Computed values

transition-state theory on r2SCAN+rVV10 predicts that a single Ru adatom at a B step (with a triangular microfacet) of Os(0001) (remark: this method missed its lab check on barriers; functionals disagree on its spin) has a rate per path of hopping along the step's foot (25 °C) of 2.2 s⁻¹, a rate per path of hopping along the step's foot (100 °C) of 520 s⁻¹, a rate per path of hopping along the step's foot (250 °C) of 270000 s⁻¹ and a rate per path of hopping along the step's foot (400 °C) of 8.6e+06 s⁻¹. transition-state theory on RPBE with r2SCAN+rVV10's prefactor gives a single Sn adatom at a square-microfacet (A-type) step on the Ir(111) surface (remark: the same calculation in r2SCAN+rVV10 missed its lab check on barriers) a rate per path of hopping along the step's foot (25 °C) of 4000 s⁻¹, a rate per path of hopping along the step's foot (100 °C) of 250000 s⁻¹, a rate per path of hopping along the step's foot (250 °C) of 2.8e+07 s⁻¹ and a rate per path of hopping along the step's foot (400 °C) of 3.9e+08 s⁻¹.